PBEsol on r2SCAN+rVV10 geometries predicts that a t-Hf$_{0.5}$Zr$_{0.5}$O$_{2}$ (110) slab in vacuum (P42/nmc, 6 cation layers) (indexed on a 3.6 × 3.6 × 5.2 Å cell, Hf and Zr in alternate planes, with 2 × (O replaced by 2 F) on each face per 26 Å² cell) (remark: not checked against measurements; it may have no barrier to the lower form; only metastable) has a surface energy (mean of both faces, relative to the crystal and free HF and H2O at 0 K) of -1.25 J/m², an energy relative to the bulk monoclinic (P21/c) phase and free HF and H2O at 0 K of -235.2 meV per cation, an energy change from the bare film (per O replaced by 2 F, taking up HF and giving off H2O, negative if favorable) of -2.550 eV and a magnitude of the difference between its faces' vacuum levels of 0.00 eV. PBEsol on r2SCAN+rVV10 geometries predicts that a substrate-free ZrO$_{2}$ film 6 cation layers thick, cut parallel to the (100) plane of the antipolar Pbca crystal (indexed on a 10.1 × 5.3 × 5.1 Å cell, with 1 HCl taken up on each face per 27 Å² cell) (remark: not checked against measurements) has a surface energy (mean of both faces, relative to the crystal and free HCl at 0 K) of 0.59 J/m², an energy relative to the bulk monoclinic (P21/c) phase and free HCl at 0 K of 206.4 meV per cation, an energy of the crystal that it was cut from relative to the bulk monoclinic (P21/c) phase of 41.0 meV per cation and an energy change from the bare film (per HCl taken up, negative if favorable) of -1.890 eV. PBEsol on r2SCAN+rVV10 geometries gives an unsupported 8-cation-layer (101) slab cleaved from ferroelectric o-HfO$_{2}$ (Pca21) (polar axis c, 1×2 cell, with 1 × (O²⁻ added on the positive face and O²⁻ taken off on the negative face) per 73 Å² cell) (remark: not checked against measurements) a surface energy (mean of both faces) of 1.78 J/m², an energy relative to the bulk monoclinic (P21/c) phase of 565.6 meV per cation, an energy of the crystal that it was cut from relative to the bulk monoclinic (P21/c) phase of 60.0 meV per cation, an energy change from the bare film (per pair of charges put on the faces, negative if favorable) of -1.719 eV and a vacuum level at the polarization's positive face minus that at its negative face of 0.57 eV.